Calculations on neutral hydrogen in an interstitial position in hexagonal LaCoNi (space group P-6m2) (24-atom cell, chemical potentials of the pure elements) with AM05 (remark: doubtful: it includes the strain energy of another functional's geometry) yield a formation energy E_f of -0.38 eV.

Calculations on a neutral missing selenium atom (site 2 of 2) in monoclinic PbSnSSe (space group Cm) (36-atom cell, chemical potentials of the pure elements) with HSE06 (remark: doubtful: it includes the strain energy of another functional's geometry) yield a formation energy E_f of 2.26 eV.

Calculations on a neutral missing zinc atom (site 2 of 2) in rhombohedral ordered Cd0.5Zn0.5Se (space group R3m) (32-atom cell, chemical potentials of the pure elements) with SCAN (remark: doubtful: it includes the strain energy of another functional's geometry) yield a formation energy E_f of 3.49 eV.

Calculations on neutral oxygen in an interstitial position in tetragonal EuC2 (space group I4/mmm) (24-atom simulation cell, C-rich chemical potentials) with HSE06 (remark: doubtful: it includes the strain energy of another functional's geometry) yield a formation energy E_f of -1.65 eV.

Calculations on a neutral V vacancy (site 2 of 4) in TiTa3V8 (space group P3m1) (36-atom cell, from the pure elements) with PET-OMat-S (machine-learned potential) yield a formation energy E_f of 2.25 eV.

Calculations on a neutral missing vanadium atom in rhombohedral Hf2V3Rh (space group R-3m) (24-atom cell, chemical potentials of the pure elements) with PBEsol yield a formation energy E_f of 2.82 eV.

Calculations on a neutral missing nickel atom (site 1 of 2) in hexagonal TaNi6Zn (space group P-6m2) (24-atom cell, chemical potentials of the pure elements) with r2SCAN yield a formation energy E_f of 1.54 eV.

Calculations on a neutral titanium-on-rhodium antisite in tetragonal Ti2CrRh (space group P4/mmm) (32-atom cell, chemical potentials of the pure elements) with PBEsol yield a formation energy E_f of 2.01 eV.

Calculations on a neutral Ba vacancy (6-fold site) in Ba4N2HBr (space group R-3m) (32-atom cell, from the pure elements) with SCAN+rVV10 (remark: doubtful: it includes the strain energy of another functional's geometry) yield a formation energy E_f of 3.84 eV.

Calculations on a neutral missing tantalum atom (site 4 of 5) in triclinic Hf2Ta5MoC6 (space group P1) (28-atom cell, chemical potentials of the pure elements) with PBEsol yield a formation energy E_f of 5.54 eV.

With r²SCAN+SOC, we obtain for a neutral He interstitial in Nb2AlSb3 (space group P-4m2) (24-atom cell, from the pure elements) (remark: doubtful: it includes the strain energy of another functional's geometry) a formation energy E_f of 2.75 eV.

With r2SCAN, we obtain for a neutral missing molybdenum atom (site 2 of 3) in trigonal V3Mo5N8 (space group P-3m1) (32-atom cell, chemical potentials of the pure elements) a formation energy E_f of 1.05 eV.

Calculations on a neutral cobalt-on-germanium antisite (site 3 of 3) in rhombohedral ordered CoGe0.625Si0.375 (space group R3) (32-atom cell, chemical potentials of the pure elements) with optPBE-vdW (remark: doubtful: it includes the strain energy of another functional's geometry) yield a formation energy E_f of 0.77 eV.

With r2SCAN, we obtain for a neutral missing rhodium atom in hexagonal V2RhC (space group P63/mmc) (32-atom cell, chemical potentials of the pure elements) a formation energy E_f of 2.87 eV.

Calculations on a neutral hydrogen interstitial in cubic NaCaIrH6 (space group F-43m) (72-atom cell, chemical potentials of the pure elements) with N12 (remark: doubtful: it includes the strain energy of another functional's geometry) yield a formation energy E_f of 2.11 eV.

Calculations on a neutral Te vacancy (site 3 of 7) in Cd2Hg3Zn2Te7 (space group Cm) (42-atom cell, from the pure elements) with PBEsol yield a formation energy E_f of 1.86 eV.

With HSE06, we obtain for a neutral missing silicon atom in trigonal Y3AuAl3Si2 (space group P31m) (27-atom cell, chemical potentials of the pure elements) (remark: doubtful: it includes the strain energy of another functional's geometry) a formation energy E_f of 1.92 eV.

Calculations on a neutral Te-on-S antisite (site 1 of 3) in Zn6S3Se2Te (space group Cm) (36-atom cell, from the pure elements) with r2SCAN yield a formation energy E_f of 1.09 eV.

Calculations on a neutral missing scandium atom (next to 4 Co, 6 Sc and 4 Zn) in tetragonal Sc3CoZn2 (space group P4/mmm) (24-atom cell, chemical potentials of the pure elements) with HSE06 (remark: doubtful: it includes the strain energy of another functional's geometry) yield a formation energy E_f of 2.91 eV.

Calculations on a neutral As vacancy (site 2 of 3) in InAl7P5As3 (space group Cm) (32-atom cell, from the pure elements) with LDA (remark: doubtful: it includes the strain energy of another functional's geometry) yield a formation energy E_f of 3.40 eV.

With PBEsol, we obtain for a neutral missing hafnium atom in trigonal Hf2TiCN2 (space group P-3m1) (24-atom cell, chemical potentials of the pure elements) a formation energy E_f of 5.93 eV.

With PET-MAD-S 1.6 (machine-learned potential), we obtain for a neutral cadmium interstitial in triclinic ordered Cd0.625Hg0.25Zn0.125S (space group P1) (32-atom cell, chemical potentials of the pure elements) a formation energy E_f of 0.77 eV.

With BEEF-vdW, we obtain for a neutral silicon-on-gold antisite (4-fold site) in orthorhombic Y3Au4Si4 (space group Immm) (33-atom cell, chemical potentials of the pure elements) (remark: doubtful: it includes the strain energy of another functional's geometry) a formation energy E_f of 0.79 eV.

Calculations on a neutral missing sulfur atom (next to 1 Ca, 1 Sr and 2 Y) in rhombohedral ordered Sr0.5Ca0.5Y2S4 (space group R3m) (28-atom cell, chemical potentials of the pure elements) with MACE-MPA-0 (machine-learned potential) yield a formation energy E_f of 4.09 eV.